Computed values

Task: estimate the LAK on r²SCAN geometries result for an O atom (bonded to 1 In, 1 Ga and 2 Zn; 3.69 Å from the defect) at interstitial H (charge -1; as H on metal; nearest metals Zn at 1.8 Å, In at 2.0 Å, Zn at 2.1 Å, Ga at 3.1 Å and Ga at 3.4 Å) in a-InGaZnO4 (cooling rate 3 K/ps) (remark: such values missed their lab check; a learned potential made the glass; usually not the lowest form at this charge; includes a lasting rearrangement of the glass).
Answer: quadrupole coupling C_Q of ¹⁷O -2.21 MHz

Task: estimate the harmonic transition-state theory on RPBE//rev-vdW-DF2 result for the reaction Ru(Cp)* → Ru* + (Cp)* on Ru(0001) (remark: DFT didn't follow the whole path).
Answer: log10 of the forward rate constant in s⁻¹ (200 °C) -4.3, log10 of the forward rate constant in s⁻¹ (300 °C) -1.6, log10 of the forward rate constant in s⁻¹ (400 °C) 0.3 and log10 of the backward rate constant in s⁻¹ (300 °C, per site at unit coverages) 3.9